First-principles data

DD-PBE0 on HSE06 geometries run on monoclinic zirconium(IV) oxide (No. 14), Si replacing Zr paired with N replacing O, charge +2, spin 1/2, on the O site with 3 Zr at a mean 2.09 Å, about C1 symmetry, nucleus: Zr with 6 O at 2.05 to 2.28 Å and 1 N at 2.24 Å, 2.24 Å from the atom with the most spin (remark: the isotropic part is numerically unsure by about 3 MHz; the isotropic part lacks core polarization) finished: ⁹¹Zr Fermi contact term A_iso = 5.80 MHz
DD-PBE0 on HSE06 geometries run on HfZrO4 (Pc), W on Hf's site next to a vacancy of Zr, polar orthorhombic phase, Hf and Zr in alternate (001) planes, charge -1, spin 1/2, about C1 symmetry, nucleus: Zr with 7 O at 2.00 to 2.29 Å, 2.13 Å from the atom with the most spin (remark: this charge is never the stable one; the isotropic part is numerically unsure by about 3 MHz; the isotropic part lacks core polarization) finished: ⁹¹Zr Fermi contact term A_iso = 10.4 MHz